Computed values

Compound & Space group & Theory & Result \\
\hline
Zr2AlSi2 & Immm & PET-OMAD-S (machine-learned potential) & lowest ω$_{opt}$(Γ) (< 0 if imaginary) 127.5 cm⁻¹ \\
CaMgAl & P-62m, no. 189 & GGA-PBEsol & lowest ω$_{opt}$(Γ) (< 0 if imaginary) 122.1 cm⁻¹ \\
PbAl$_{2}$ZrO$_{6}$ & P-3m1, no. 164 & MACE-MPA-0 (machine-learned potential) & lowest ω$_{opt}$(Γ) (< 0 if imaginary) 55.95 cm⁻¹ \\
MgZnSi2O6 & C2/c & SevenNet-l3i5 (machine-learned potential) & lowest ω$_{opt}$(Γ) (< 0 if imaginary) 96.55 cm⁻¹ \\
Pt2PdIn4 & R-3m & PET-OMAD-S (machine-learned potential) & lowest ω$_{opt}$(Γ) (< 0 if imaginary) 61.97 cm⁻¹ \\
La$_{3}$Pd$_{2}$Au$_{3}$ & Cmcm, no. 63 & PET-OMAD-S (machine-learned potential) & lowest ω$_{opt}$(Γ) (< 0 if imaginary) 26.82 cm⁻¹ \\
Ge5S2SeTe2 & Cm & MACE-MPA-0 (machine-learned potential) & lowest ω$_{opt}$(Γ) (< 0 if imaginary) 22.31 cm⁻¹ \\
Pd3AuBi6Sb2 & R-3 & GGA-PBEsol & lowest ω$_{opt}$(Γ) (< 0 if imaginary) 28.13 cm⁻¹ \\
CaZn$_{2}$AlSi & Imm2, no. 44 & GGA-PBEsol & lowest ω$_{opt}$(Γ) (< 0 if imaginary) 110.3 cm⁻¹ \\
Ba4GeBr4 & C2/m & PET-MAD-S 1.6 (machine-learned potential) & lowest ω$_{opt}$(Γ) (< 0 if imaginary) 35.44 cm⁻¹ \\
BaAg$_{2}$Bi$_{2}$ & P2$_{1}$/m, no. 11 & GGA-PBEsol & lowest ω$_{opt}$(Γ) (< 0 if imaginary) 32.38 cm⁻¹ \\
Ti$_{6}$CN$_{2}$O$_{3}$ & C2/m, no. 12 & MACE-MPA-0 (machine-learned potential) & lowest ω$_{opt}$(Γ) (< 0 if imaginary) 145.4 cm⁻¹ \\
GdCuO$_{2}$ & R-3m, no. 166 & GGA-PBEsol & lowest ω$_{opt}$(Γ) (< 0 if imaginary) 110.9 cm⁻¹ \\
GaGeSb & R-3m & SevenNet-l3i5 (machine-learned potential) & lowest ω$_{opt}$(Γ) (< 0 if imaginary) 43.12 cm⁻¹ \\
FrCuF$_{3}$ & I4/mcm, no. 140 & GGA-PBEsol & lowest ω$_{opt}$(Γ) (< 0 if imaginary) 49.15 cm⁻¹ \\
Na$_{2}$LiRhH$_{6}$ & Fm-3m, no. 225 & GGA-PBEsol & lowest ω$_{opt}$(Γ) (< 0 if imaginary) 165.3 cm⁻¹; direction-averaged optical dielectric constant 4.297; isotropically averaged refractive index n(λ → ∞) 2.073; refractive index difference n$_{e}$ − n$_{o}$ 0.000 \\